We ran HSE06 on NdY3S6 (001) (P2_1/m) (film 10.6 angstroms in thickness) and found that its E_vac − E_CBM is 3.37 eV. When a sheet of HfPt4S4Se6 (Cm) (1 layer) is calculated with EV93, the E_vac − E_CBM is 4.20 eV. When ordered In0.4Ga0.6P (100) (I-4m2) (film 4.0 angstroms in thickness) is calculated with vdW-DF3-opt2, the E_vac − E_CBM is 3.99 eV. When the (100) surface of Gd2S3-type Sc2O3 (Pnma) (11.2 Å film) is calculated with LDA, the E_vac − E_CBM is 4.22 eV. We ran SG4 on Cd2HgZn2Se5 (11-20) (R3m) (film 6.3 angstroms in thickness) and found that its E_vac − E_CBM is 4.05 eV. When Ta2MoSi2 (100) (P4/mbm) (film 6.5 angstroms in thickness) is calculated with r2SCAN, the E_vac − E_CBM is 4.43 eV. When the (100) surface of Cs3ReO4 (I-42m) (16.8 Å film) is calculated with MS-B86bl, the E_vac − E_CBM is 1.62 eV. When a sheet of ordered W0.6Mo0.4S2 is calculated with HSE06, the E_vac − E_CBM is 3.95 eV. When a sheet of ZrTeSe4 (C2/m) (1-layer) is calculated with HSE06+D3, the E_vac − E_CBM is 4.51 eV. When a sheet of InGaSSe (P3m1) (2 layers thick) is calculated with r2SCAN+D3(BJ) (remark: doubtful), the E_vac − E_CBM is 4.45 eV. We ran TASK on the (001) surface of FrGaS2 (C2/c) (10.9 Å film) and found that its E_vac − E_CBM is 1.20 eV. We ran vdW-DF-C09 on CuZn2P2O8 (001) (P-1) (film 6.1 angstroms in thickness) and found that its E_vac − E_CBM is 6.63 eV.